First-principles data

The etch step (*N)2(*NH)Ge(NH2) + HF(g) → (*N)2(*NH)GeF + NH3(g) (HF replacing NH2; Ge in place of the reacting Si atom) on β-Si3N4(0001) with 6.0 NH2 and 6.0 NH per nm² (1.50 nm² cell) was studied in r²SCAN+rVV10 (remark: this method missed its lab check on barriers; a higher saddle may lie on the way; the saddle covers only a later part of the step), where its activation barrier (from the adsorbed state) equals 0.92 eV and its transition-state energy (relative to the separated reactants) equals 0.10 eV.
A Mo dopant on an Al site in alpha-alumina (charge state +3, free-carrier scattering neglected, directionally averaged) was studied in PBEsol (partly with r²SCAN force constants) + T-matrix and Boltzmann transport (remark: the same calculation in r2SCAN missed its lab check on dopants that give free carriers; the defect's scattering is probably a little low; may not be converged in the phonon mesh), where its threshold defect concentration (lowering the lattice thermal conductivity at 300 K by 10%) equals 1.7e+19 cm⁻³ and its threshold defect concentration (lowering the lattice thermal conductivity at 300 K by 50%) equals 2.7e+20 cm⁻³.